crystal & symmetry & system & method & ionization potential [eV] \\
\hline
LaAuAsH & P3m1 & (11$\bar{2}$0)-oriented surface, 6.5 Å thick film & PBEsol & 4.2 \\